DFT results

compound, system, functional, net spin on all the C atoms [electrons], net spin on all the Cr atoms [electrons], net spin on all the Si atoms [electrons]
4H-CSi, "Cr-on-Si substitution, 4H polytype, charge -2, spin 2, on the quasi-cubic site of Si, about C3v symmetry", r²SCAN on HSE06 geometries, 0.27, 3.24, 0.49